Calculated properties

Mg2ZnCdTeSe3 in Cm; GGA-PBEsol; conduction-band effective mass 0.11 m_e
BaPb4Se5 in Immm; r²SCAN (remark: doubtful); conduction-band effective mass 0.35 m_e